SiHCl3 coadsorbed with a pre-existing Cp adlayer (1.9 per nm²) on Ni/Si-terminated NiSi(111), cell cross-section 1.54 nm^2; rev-vdW-DF2; largest Cl-Si bond length inside the adsorbate 2.06 angstrom; Si–H bond length in the adsorbate 1.48 angstrom